First-principles data

[DFT (r2SCAN)] Pu₂C₂I (C2/c): computed band-gap energy = 0.1 eV
[hybrid DFT (HSE06)] CsRb₂MoF₆ (P2₁/c): computed band-gap energy = 3.9 eV
[DFT (r2SCAN)] Rb₂UNpN₄ (P2/m): computed band-gap energy = 0.0 eV
[hybrid DFT (HSE06)] ScNb(PO₄)₂(SO₄) (Cc): computed band-gap energy = 4.2 eV
[r²SCAN+U] LiMnTiO₄ (C2/c): computed band-gap energy = 1.5 eV
[hybrid DFT (HSE06)] MgCo₂Sn₂ (Pmmn): computed band-gap energy = 0.0 eV
[hybrid DFT (HSE06)] BaGaSbF (P4/nmm): computed band-gap energy = 0.0 eV
[DFT (r2SCAN)] ScFeGa (C2/m): computed band-gap energy = 0.0 eV
[hybrid DFT (HSE06)] Ca₂S (R3̄m): computed band-gap energy = 0.0 eV
[hybrid DFT (HSE06)] Ti₃O₃N₂ (Cm): computed band-gap energy = 3.0 eV
[hybrid DFT (HSE06)] Rb₄B₉S₉ (P1̄): computed band-gap energy = 4.1 eV
[hybrid DFT (HSE06)] Rb₃Pb₂US₆ (C2/m): computed band-gap energy = 2.2 eV
[hybrid DFT (HSE06)] K₂Se₂O₅ (P1): computed band-gap energy = 4.9 eV
[hybrid DFT (HSE06)] La₃CrTi₃O₁₂ (P1): computed band-gap energy = 3.2 eV
[DFT (r2SCAN)] Mg6AgSn5 (Cmmm): computed band-gap energy = 0.0 eV
[DFT (r2SCAN)] Ni₅PdTe₈ (F4̄3m): computed band-gap energy = 0.0 eV